Computed values

| Crystal | Space group | Case | Functional | Result |
|---|---|---|---|---|
| ZnHgSSe | Pmm2 | - | MACE-MPA-0 (machine-learned potential) | volume 25 Å³/atom |
| Ru7Pt3 | Amm2 | -1.2% uniaxial strain along [001] | DFT-PBEsol | longest distance from Pt to its first shell of neighbours 2.761 Å; mean transverse strain 0.327 % |